crystal	symmetry	functional	atomic volume [Å^3/atom]
Lu4RuOs	I422	r²SCAN	22